Formula & System & Functional & Remark & Quadrupole coupling constant C_Q of ¹¹⁵In [MHz] & Electric field gradient asymmetry parameter \\
\hline
reduced-density amorphous InGaZnO$_{4}$ (ρ = 4.75 g cm⁻³) & In atom (with a share of the trapped electrons; neighbours O at 2.20 and 2.35 Å; nearest metal Zn at 3.32 Å; 3.19 Å from the defect) at interstitial H (charge -1; as a hydroxyl; nearest metals Ga at 2.5 Å, Zn at 2.5 Å, Ga at 2.9 Å, Zn at 2.9 Å and Zn at 3.2 Å) & LAK on r²SCAN geometries & such values missed their lab check, which had only other elements; a learned potential made the glass; metals trap two of the electrons, and in HSE06 such forms are almost never as stable as charge +1; includes a lasting rearrangement of the glass & -317 & 0.83 \\